Relaxed structures from a DFT study of Si on C's site near the interface of SiO2 on 4H-SiC(1-100)

They can include metastable forms and reference structures, such as a clean host or a free molecule. Learned potentials proposed many of the starting structures, and made any amorphous part.

A periodic cell (C159H8O138Si225, charge +2), relaxed in HSE06:
530
Lattice="12.3112 10.0772 0 -12.3112 10.0772 0 -0.1149 0.7693 25.09" pbc="T T T"
C -7.715 7.193 0.139
Si -4.692 5.176 0.198
Si 4.492 5.257 0.227
C -4.548 7.078 0.194
H -9.285 10.034 0.17
H 3.004 10.038 0.209
Si 4.514 15.363 0.175
C 1.449 17.261 0.21
Si 1.464 5.291 0.333
C 1.489 7.185 0.262
C 4.579 7.193 0.26
Si 1.459 15.37 0.303
C -1.627 17.082 0.298
Si -1.572 5.152 0.37
C -1.571 7.042 0.381
Si -1.601 15.182 0.351
C -6.262 14.612 1.028
Si 3.011 2.781 1.132
C -3.168 4.553 1.146
Si -9.27 7.763 1.112
Si -6.155 7.77 1.051
Si 3 12.883 1.129
C -3.218 14.625 1.094
C 6.061 14.673 1.062
Si -3.143 2.717 1.237
Si -0.031 2.655 1.163
C -0.022 4.539 1.191
C 3.01 4.676 1.213
Si -3.104 7.758 1.209
Si -0.044 7.765 1.207
Si 3.006 7.774 1.206
Si 6.064 7.908 1.198
C -9.286 9.629 1.191
C -0.083 9.642 1.21
C 3.026 9.641 1.233
C -6.155 9.65 1.165
C -3.124 9.652 1.192
C 6.109 9.746 1.226
C 9.155 9.699 1.197
Si -6.248 12.723 1.157
Si -0.032 12.723 1.166
Si -3.147 12.755 1.234
Si 6.069 12.801 1.163
C -0.037 14.618 1.169
C 3.011 14.771 1.183
Si -0.031 17.843 1.198
C -0.107 19.715 1.197
Si 9.365 7.894 1.266
C 1.509 2.086 2.03
Si -10.821 10.273 2.046
Si -7.734 10.268 2.028
C -7.788 12.165 2.017
C 1.511 12.175 2.042
C 4.519 12.216 2.024
C -1.586 2.095 2.079
Si -4.657 10.257 2.098
Si -1.601 10.265 2.108
Si 1.475 10.283 2.071
Si 4.539 10.337 2.081
Si 7.63 10.319 2.138
Si 10.73 10.298 2.127
C -4.696 12.156 2.073
C -1.585 12.166 2.078
C 7.616 12.192 2.079
Si -6.214 5.231 2.885
Si -3.141 5.222 2.931
Si 6.107 5.211 2.862
C -6.172 7.124 2.852
C 6.14 7.127 2.89
Si -3.161 15.285 2.888
Si -0.043 15.278 2.948
Si 3.029 15.339 2.949
C -3.126 17.199 2.905
C -0.04 17.183 2.94
C 3.039 17.224 2.906
Si -0.039 5.205 2.965
Si 3.028 5.25 2.975
C -3.112 7.114 2.957
C -0.033 7.106 2.959
C 3.035 7.141 2.961
Si -1.583 2.717 3.849
Si 1.5 2.709 3.822
C -4.68 4.607 3.809
C -1.594 4.598 3.825
C 4.583 4.606 3.799
Si -4.658 7.74 3.818
Si -1.576 7.738 3.849
Si -7.718 7.756 3.782
Si 4.575 7.766 3.827
Si 7.653 7.758 3.834
C -10.825 9.64 3.82
C -7.728 9.642 3.806
C 1.485 9.643 3.841
C 4.574 9.654 3.833
Si -7.754 12.786 3.806
Si -4.672 12.782 3.833
Si -1.586 12.786 3.84
Si 1.497 12.793 3.826
Si 4.55 12.81 3.818
Si 7.637 12.804 3.847
C -4.679 14.681 3.791
C -1.61 14.68 3.796
C 1.495 14.682 3.839
C 4.569 14.694 3.809
Si 1.51 17.831 3.827
C 1.499 4.598 3.854
Si 1.49 7.755 3.858
C -4.653 9.627 3.852
C -1.586 9.627 3.861
C 7.654 9.639 3.863
C 10.721 9.63 3.86
Si -1.555 17.825 3.851
Si -0.036 0.193 4.733
C -0.043 2.086 4.71
Si -9.273 10.265 4.702
Si -6.198 10.266 4.711
Si -3.119 10.262 4.742
Si -0.048 10.27 4.738
Si 3.025 10.273 4.728
Si 6.105 10.28 4.734
C -9.281 12.162 4.7
C -6.211 12.163 4.689
C -3.125 12.163 4.716
C -0.046 12.169 4.712
C 3.026 12.168 4.708
C 6.096 12.17 4.694
C 9.187 12.166 4.72
Si 9.192 10.274 4.754
Si -4.663 5.235 5.595
Si -1.584 5.232 5.607
Si 1.494 5.229 5.631
Si 4.582 5.229 5.589
C -7.724 7.131 5.567
C -4.653 7.124 5.591
C -1.573 7.121 5.616
C 1.5 7.123 5.626
C 4.589 7.127 5.59
C 7.665 7.124 5.588
Si -4.661 15.306 5.587
Si -1.59 15.303 5.59
Si 1.494 15.309 5.617
Si 4.576 15.314 5.589
C -1.581 17.196 5.602
C 1.501 17.203 5.602
Si -0.046 2.712 6.49
Si 3.031 2.708 6.475
C -3.117 4.6 6.483
C -0.053 4.599 6.501
C 3.046 4.599 6.494
Si -3.114 7.748 6.496
Si -0.043 7.747 6.517
Si 3.046 7.746 6.502
Si -6.188 7.75 6.473
Si 6.126 7.751 6.486
C -9.276 9.635 6.476
C -6.19 9.637 6.479
C -3.107 9.637 6.506
C -0.042 9.635 6.506
C 3.034 9.634 6.494
C 6.122 9.637 6.491
C 9.204 9.636 6.508
Si -6.197 12.783 6.462
Si -3.113 12.784 6.495
Si -0.049 12.789 6.489
Si 3.028 12.789 6.481
Si 6.111 12.79 6.468
Si 9.198 12.79 6.5
C -6.197 14.673 6.46
C -3.118 14.676 6.474
C -0.058 14.679 6.488
C 3.04 14.679 6.491
C 6.108 14.675 6.463
Si -3.112 17.827 6.5
Si -0.037 17.824 6.503
Si 3.05 17.824 6.483
C -0.041 19.71 6.497
C -7.733 12.158 7.322
C -4.657 12.16 7.349
C 4.576 12.158 7.327
C -1.571 2.091 7.395
C 1.486 2.082 7.355
Si -10.813 10.266 7.378
Si -7.731 10.263 7.355
Si -4.649 10.267 7.373
Si -1.57 10.27 7.405
Si 1.493 10.266 7.389
Si 4.577 10.264 7.368
Si 7.663 10.269 7.382
Si 10.744 10.271 7.404
C -1.572 12.169 7.395
C 1.483 12.161 7.358
C 7.653 12.161 7.351
C -6.174 7.12 8.237
C 6.141 7.118 8.246
Si -6.194 15.303 8.235
Si 6.114 15.306 8.233
Si -3.109 5.232 8.265
Si -0.057 5.228 8.288
Si 3.049 5.224 8.287
C -3.105 7.124 8.266
C -0.043 7.12 8.293
C 3.057 7.118 8.278
Si -3.108 15.306 8.261
Si -0.059 15.304 8.278
Si 3.046 15.303 8.28
C -3.105 17.2 8.266
C -0.047 17.197 8.28
C 3.054 17.197 8.263
Si 1.48 2.699 9.128
C -4.662 4.597 9.089
C 1.484 4.589 9.147
Si -7.695 7.734 9.138
Si -4.642 7.751 9.148
C -7.722 9.618 9.116
C -4.635 9.636 9.14
C 4.591 9.616 9.127
C 7.677 9.634 9.146
Si -7.724 12.783 9.078
Si -4.653 12.785 9.12
Si 1.478 12.775 9.13
Si 4.584 12.783 9.082
Si 7.657 12.788 9.122
C -4.659 14.673 9.089
C 1.482 14.666 9.139
Si 1.507 17.822 9.15
Si -1.565 2.715 9.188
C -1.59 4.606 9.208
C 4.604 4.595 9.163
Si 1.508 7.743 9.162
Si 4.618 7.732 9.152
Si 7.672 7.75 9.157
Si -1.586 7.751 9.187
C -10.817 9.631 9.152
C -1.556 9.64 9.181
C 1.496 9.629 9.162
C 10.752 9.638 9.176
Si -1.565 12.79 9.188
C -1.59 14.683 9.204
C 4.601 14.672 9.16
Si -1.585 17.826 9.186
C -9.265 12.125 9.904
C -6.207 12.147 9.948
C 3.044 12.122 9.909
Si -9.257 10.228 10.006
Si 3.054 10.226 10.017
Si -6.187 10.264 9.989
Si -3.099 10.275 10.047
Si 6.125 10.265 9.995
Si 9.214 10.275 10.049
C 6.104 12.147 9.95
C -3.121 12.157 10.014
C 9.19 12.156 10.013
C -0.02 2.098 10.105
Si -0.022 10.27 10.097
C -0.02 12.173 10.109
Si -0.027 20.348 10.089
Si -4.664 5.235 10.835
Si -4.662 15.309 10.838
Si 1.481 5.235 10.917
C -7.647 7.112 10.918
C -4.633 7.134 10.925
C 1.519 7.125 10.934
C 4.667 7.111 10.936
C 7.681 7.132 10.936
Si 1.481 15.309 10.907
C 1.515 17.201 10.922
Si 4.648 5.218 10.979
Si -1.595 5.258 11.015
C -1.6 7.151 10.988
Si -1.595 15.33 11.014
Si 4.646 15.295 10.972
C -1.603 17.226 10.989
Si -9.278 12.777 11.603
Si 3.03 12.768 11.609
C 3.034 4.589 11.737
Si -6.244 12.749 11.702
Si 6.067 12.753 11.702
C 3.031 14.658 11.729
C -3.191 4.563 11.768
Si 3.111 7.694 11.782
Si -6.137 7.804 11.822
Si -0.03 7.762 11.808
Si 6.179 7.805 11.836
C -9.239 9.567 11.785
C 3.078 9.565 11.798
C -6.174 9.677 11.752
C -3.089 9.695 11.833
C 6.142 9.678 11.757
C 9.223 9.696 11.838
Si -3.103 12.757 11.789
Si 9.209 12.762 11.784
C -6.103 14.622 11.842
C -3.191 14.637 11.774
C 6.208 14.626 11.841
Si -0.032 17.837 11.805
Si 3.11 17.773 11.762
Si -0.014 2.752 11.924
C -0.047 4.649 11.922
Si -3.138 7.819 11.861
C -0.008 9.624 11.897
Si -0.011 12.82 11.928
C -0.041 14.718 11.91
Si -3.137 17.896 11.876
C -0.02 19.702 11.885
C 1.615 2.051 12.649
Si -7.721 10.278 12.639
Si 4.597 10.279 12.647
C -7.798 12.168 12.573
C -4.709 12.194 12.627
C 4.516 12.167 12.576
C 7.603 12.199 12.623
C -1.578 2.088 12.709
Si -10.74 10.222 12.688
Si 1.586 10.202 12.727
Si -4.663 10.327 12.667
Si 7.65 10.334 12.667
C 1.618 12.114 12.669
C -1.578 12.159 12.712
Si -1.545 10.286 12.793
Si 10.762 10.294 12.797
O -3.61 4.937 13.12
O -3.616 15.022 13.123
O 3.274 6.929 13.242
O 3.287 16.998 13.209
O -0.074 7.103 13.305
O -0.076 17.169 13.299
Si 2.988 5.334 13.446
O -5.923 7.499 13.446
Si 2.996 15.41 13.43
O 6.392 7.512 13.464
O -3.334 7.557 13.486
Si -5.154 14.52 13.501
Si 7.162 14.522 13.499
O -3.338 17.648 13.508
Si 0.082 5.51 13.607
Si 0.094 15.574 13.59
H -1.649 2.482 13.731
H -1.649 12.552 13.734
O 2.127 2.526 13.927
O 2.132 12.608 13.938
O -4.997 12.911 13.861
O 7.314 12.912 13.86
H -7.681 9.828 14.044
H 4.645 9.831 14.052
Si -8.544 12.854 14.109
Si 3.774 12.859 14.11
O 1.561 5.245 14.182
O -10.576 9.723 14.22
O -4.698 9.712 14.178
O 7.613 9.734 14.184
O 1.573 15.325 14.171
O 4.003 4.401 14.311
Si -4.646 8.085 14.317
Si 7.663 8.109 14.338
O 1.808 9.662 14.253
O 4.014 14.483 14.3
O -1.463 9.811 14.361
O 10.824 9.842 14.377
O -5.645 5.129 14.834
O -0.92 5.112 14.804
O -0.902 15.12 14.769
O -5.674 15.198 14.834
O -8.092 12.154 15.466
O 4.221 12.166 15.472
Si 1.819 8.983 15.727
O 2.808 17.814 15.719
Si 1.773 19.07 15.659
O -4.619 7.787 15.905
O 7.672 7.845 15.939
Si -1.091 9.395 15.886
O 0.246 18.595 15.948
Si -1.108 19.493 15.898
O 2.817 7.702 15.95
O 0.283 8.53 15.984
Si -0.933 14.749 16.338
O -1.204 3.073 16.382
Si -0.929 4.667 16.354
O -7.189 6.423 16.422
Si -6.168 15.222 16.364
Si 6.15 15.25 16.356
O 5.141 6.414 16.48
O -1.281 13.176 16.467
O -2.307 8.63 16.591
O -2.343 18.78 16.633
Si -8.29 7.527 16.785
O -10.015 10.075 16.761
O 2.342 10.094 16.803
O -0.792 10.69 16.782
O 11.554 10.68 16.826
Si 4.11 7.548 16.939
Si -8.077 12.903 16.898
Si 4.239 12.939 16.893
O -6.789 13.85 16.948
O 5.524 13.88 16.933
O -7.66 9.026 17.044
O -2.128 15.57 17.025
O 2.998 3.852 17.073
O 0.495 4.918 17.124
O -2.138 5.381 17.127
O 4.715 9.072 17.085
O 2.993 13.948 17.072
O 0.487 14.997 17.111
O -4.84 5.244 17.234
Si -3.758 8.297 17.213
O -4.83 15.315 17.213
Si 8.531 8.331 17.259
Si -0.559 2.041 17.441
Si -0.577 12.103 17.448
O 0.986 2.419 17.724
Si -8.688 10.134 17.701
Si 3.68 10.184 17.724
O 0.977 12.49 17.65
Si 1.583 3.923 17.819
Si 1.568 13.99 17.801
O -4.489 9.571 17.944
O -8.107 11.635 17.91
O 4.245 11.686 17.921
Si -3.45 15.58 17.943
Si -3.481 5.489 18.013
O 7.796 9.566 18.081
O 3.307 17.169 18.179
O -3.59 7.099 18.328
O -3.602 17.174 18.335
O 3.659 7.154 18.459
O -1.251 2.221 18.887
O -1.196 12.196 18.928
O -3.313 14.372 19.032
O -3.428 4.331 19.169
O -9.037 9.562 19.181
O 3.367 9.669 19.236
O 1.886 4.358 19.346
O 1.838 14.359 19.349
Si -8.823 7.985 19.514
Si -4.238 10.153 19.459
O -2.663 9.777 19.612
O 9.73 9.797 19.602
Si 8.146 10.173 19.569
Si 3.486 8.138 19.729
O -4.376 11.813 19.661
O 7.963 11.81 19.861
O -7.314 7.743 20.011
O -0.209 18.348 20.028
Si -3.696 13.25 20.163
O -0.556 8.194 20.346
Si 8.618 13.306 20.35
Si -0.949 2.21 20.475
O 2.142 7.728 20.483
O -5.21 9.302 20.488
Si -0.99 12.24 20.527
Si -1.315 19.449 20.514
O 2.361 17.599 20.551
O 4.813 8.034 20.696
O 7.217 9.266 20.666
Si -1.597 9.385 20.749
Si 1.277 4.385 20.836
Si 1.239 14.426 20.841
O 11.716 10.763 20.918
O 0.251 3.151 20.98
O 0.488 5.794 21.018
Si -6.128 8.053 21.047
O -2.399 12.84 21.045
O 0.197 13.205 21.032
O 0.477 15.864 20.977
Si 0.815 17.451 20.955
O -2.329 2.772 21.102
Si 0.674 7.397 21.058
O -0.743 10.732 21.073
O -4.547 14.188 21.21
O -5.318 6.665 21.281
Si 6.295 8.081 21.291
O 6.969 6.625 21.403
O 7.853 14.228 21.483
O -2.088 18.738 21.712
O 2.479 4.193 21.942
O -2.587 8.954 21.945
O 2.446 14.227 21.94
Si -4.426 15.521 22.098
Si -4.466 5.626 22.193
O -2.987 16.315 22.305
O -3.032 6.409 22.397
O -6.868 8.333 22.457
O 0.657 18.033 22.452
O 0.662 7.911 22.582
Si -2.606 17.804 22.841
O 5.883 8.249 23.025
Si -2.913 7.889 23.078
O 3 8.896 23.133
O -9.388 9.008 23.142
Si 2.74 4.538 23.496
O 8.367 8.393 23.487
Si 2.734 14.59 23.488
Si -7.838 8.923 23.584
O -4.879 15.07 23.594
Si 1.384 18.881 23.605
O -4.982 5.451 23.734
Si 1.428 8.785 23.669
O -11.591 10.303 23.681
O 0.817 10.305 23.723
O -7.32 10.474 23.724
O 4.073 5.482 23.779
Si 4.462 8.934 23.772
O 4.962 10.483 23.759
O 4.082 15.495 23.763
O 1.447 5.431 23.922
O -4.296 8.237 23.911
O -1.804 10.936 23.911
O 10.449 10.91 23.903
O -4.657 10.975 23.877
O 7.596 10.954 23.925
O 1.445 15.503 23.897
H -1.646 15.535 24.034
O -1.519 18.096 24.026
H -1.625 5.495 24.054
O -1.648 8.126 24.072
Si 7.115 7.882 24.364
Si -0.361 1.036 24.566
O 2.864 3.294 24.57
Si -0.316 11.108 24.58
Si -6.137 11.178 24.559
Si 6.129 11.241 24.609
Si -3.233 11.272 24.613
Si 9.044 11.307 24.607
O 2.841 13.351 24.576
O -0.137 2.649 24.776
O -0.094 12.727 24.78
O -6.376 12.781 24.762
O 5.924 12.836 24.764
O -3.221 12.893 24.826
O 9.053 12.913 24.823
Si -4.871 15.771 25.081
